Simulation summary

| compound | system | method | remark | solution energy (taking up bixbyite Lu2O3 and giving off monoclinic HfO2) [eV per Lu] |
|---|---|---|---|---|
| a free-standing (001) film of 6 cation layers cut from polar orthorhombic (Pca21) HfO2 | polar axis c, 1×2 cell, with 2 × (OH⁻ added on the positive face and H⁺ added on the negative face), doped with 2 Lu for Hf and 1 O vacancy per 52 Å² cell, dopants in the outermost cation layer at the polarization's negative face | LDA on r2SCAN+rVV10 geometries | not checked against measurements | -0.383 |